{"formula": "BeZn3Te4", "sg": "I-42m", "case": "temperature: 1200", "xc": "PET-MAD", "difference between the largest and the smallest expansion along the cell's axes, from 300 K to 1200 K, in dynamics under a universal potential [10⁻⁶/K]": 0.3}
{"formula": "MgSi23", "sg": "Pm-3n", "case": "temperature: 1200", "xc": "PET-MAD", "difference between the largest and the smallest expansion along the cell's axes, from 300 K to 1200 K, in dynamics under a universal potential [10⁻⁶/K]": 0.0}